First-principles data

[AM05] Ba₅Ga₅Sn (#187) (remark: doubtful: it includes the strain energy of another functional's geometry): formation energy from the elements = -0.59 eV/atom